1. vacancy-ordered double perovskite Cs2SnBr6 (Fm-3m), (111) surface, 18.7 Å film: r²SCAN electron affinity χ 4.59 eV
2. MoCaBa$_{2}$O$_{6}$ (Fm$\bar{3}$m, #225), (110) facet, 11.8 Å thick layer: PW91 electron affinity χ 2.67 eV
3. InGa3P2As2 (Cm), (010) surface, 8.0 Å film: HSE06@PBE electron affinity χ 3.75 eV
4. BaAgO2, (001) film, about 9 Å thick (on the ordered crystal's own axes), with Mg for the outermost Ba: HSEsol electron affinity χ 4.42 eV
5. Li3AlGa2S3Se3 (Cm), (010) surface, 5.5 Å film: HSE06@PBE electron affinity χ 3.08 eV
6. Ga2AlP2As (Cm), (010) surface, 7.8 Å film: GGA-PBEsol electron affinity χ 4.27 eV
7. AuAsTe2 (P3m1), (11-20) surface, 4.7 Å film: GGA-PBEsol electron affinity χ 4.65 eV
8. epsilon-GaSe, two-dimensional crystal, 1 monolayer: LDA electron affinity χ 4.22 eV; vs lab value: GaSe (phase not stated): electron affinity = 3.35 eV
9. Mg$_{3}$SSe$_{2}$ (P3m1, #156), (11$\bar{2}$0) facet, 8.3 Å thick layer: r²SCAN electron affinity χ 2.99 eV
10. matlockite-type BiOCl, two-dimensional crystal, 1 monolayer: HSE06@PBE electron affinity χ 4.39 eV
11. Bi$_{2}$Sb$_{2}$STe$_{5}$ (Pm, #6), two-dimensional crystal, number of layers: 2: PBE+D3 (remark: doubtful) electron affinity χ 4.76 eV
12. TiGeO$_{4}$ (Pmn2$_{1}$, #31), (100) facet, 8.7 Å thick layer: HSEsol electron affinity χ 3.84 eV
13. RbInTe2 (I4/mcm), (101) surface, 8.5 Å film: r²SCAN electron affinity χ 3.12 eV
14. clausthalite (PbSe), (001) facet, 9.3 Å thick layer: r²SCAN electron affinity χ 3.60 eV; vs lab value: PbSe (Fm-3m): electron affinity = 4.2 eV
15. α-SnO (P4/nmm, #129), two-dimensional crystal, number of layers: 4: rev-vdW-DF2 electron affinity χ 3.95 eV; vs lab value: SnO (P4/nmm): electron affinity = 3.8 eV (printed film about 4 nm thick, UPS)
16. SnZn$_{2}$O$_{4}$ (Pbam, #55), (010) facet, 14.6 Å thick layer: MS2 electron affinity χ 4.72 eV; vs lab value: SnZn2O4 (Fd-3m): electron affinity = 4.33 eV
17. Cd$_{3}$SeTe$_{2}$ (Imm2, #44), (010) facet, 6.9 Å thick layer: GGA-PBEsol electron affinity χ 4.03 eV
18. BiSbS$_{3}$ (P2$_{1}$/m, #11), two-dimensional crystal, 1 monolayer: HSE06@PBE electron affinity χ 4.92 eV
19. MgZnSe2 (P3m1), (11-20) surface, 6.1 Å film: GGA-PBEsol electron affinity χ 3.48 eV
20. AlGaN$_{2}$ (R3m, #160), (11$\bar{2}$0) facet, 7.9 Å thick layer: WC electron affinity χ 3.83 eV
21. ZrHfS$_{2}$Se$_{2}$ (Cm, #8), two-dimensional crystal, 1 monolayer: PBE+D3(BJ) electron affinity χ 5.15 eV
22. In6Te2Se3S (Cm), sheet, 2 layers: r²SCAN+D3(BJ) electron affinity χ 4.28 eV
23. SnS (Pnma, #62), (010) facet, 8.0 Å thick layer: GGA-PBEsol electron affinity χ 4.08 eV; vs lab value: SnS (Pnma): electron affinity = 3.65 eV (single crystal, 300 K, XPS and IPES)
24. ZnBeSe$_{2}$ (P3m1, #156), (11$\bar{2}$0) facet, 7.7 Å thick layer: RPBE electron affinity χ 3.02 eV